Simulation summary

crystal & space group & case & method & remark & result \\
\hline
interstitial H near the interface of ZrO2/SiO2 on Si(001) & - & 0.7 Å into the amorphous SiO2 from interface 1, the upper (001) face of Si against SiO2, bonded to 2 Si at charge +1, bonded to 1 Zr at charge -1, Fermi level at the VBM of Si, against H2 molecules & r2SCAN & one site in one model; its rebonding leaves an atom further out short of a bond; not checked against measurements & formation energy, charge state 0 1.22 eV \\
CH2OH adsorbed on Ru(0001) precovered with 1.3 hfac per nm² & - & 1.59 nm² cell, hfac: hexafluoroacetylacetonate & rev-vdW-DF2 & this method missed its lab check on clean surfaces & formation energy E_f with respect to gaseous CH4, H2O and H2 0.43 eV \\
cyclo[CCHCHCHCH]* on Al-terminated Ni2Al3(10-11) & - & - & r2SCAN+rVV10//rev-vdW-DF2 & the same calculation in rev-vdW-DF2 missed its lab check & E_form using CH4 gas and H2 gas as references 5.51 eV \\
O interstitial near the Si(001) interface with HfSiO4 & - & 0.8 Å into the Si from interface 2, the lower (001) face of Si against HfSiO4, bonded to 2 Si at charge 0, bonded to 1 Hf + 1 Si at charge -2, Fermi level at the VBM of Si, against O2 molecules & HSE06 & one site in one model; not checked against measurements & formation energy, charge state 0 -3.50 eV \\
H interstitial near the Ge(111) interface with GeO2 & - & 1.5 Å into the amorphous GeO2 from interface 1, bonded to 1 O at charge +1, bonded to 1 O at charge -1, Fermi level at the VBM of Ge, against H2 molecules & HISS & one site in one model; the H stays a proton, with its electrons on the stack's own atoms; not checked against measurements & formation energy, charge state 0 0.23 eV; formation energy, charge state -1 1.08 eV \\
cyclo[C(CH3)(Si)CHCHCHCH] adsorbed on Sc/Si-terminated ScSi(010) (axes c < a < b) & - & - & r2SCAN+rVV10//rev-vdW-DF2 & the same calculation in rev-vdW-DF2 missed its lab check; some starts fell apart, so it may be short-lived & formation energy E_f with respect to gaseous CH4, SiH4 and H2 6.16 eV \\
CH2OH adsorbed on Rh(111) precovered with 1.3 hfac per nm² & - & 1.57 nm² cell, hfac: hexafluoroacetylacetonate & rev-vdW-DF2 & this method missed its lab check on clean surfaces & formation energy E_f with respect to gaseous CH4, H2O and H2 0.56 eV \\
ScAl & Pm-3m, #221 & neutral Sc monovacancy & PBEsol on r2SCAN geometries & not checked against measurements & formation energy relative to bulk Sc 1.28 eV \\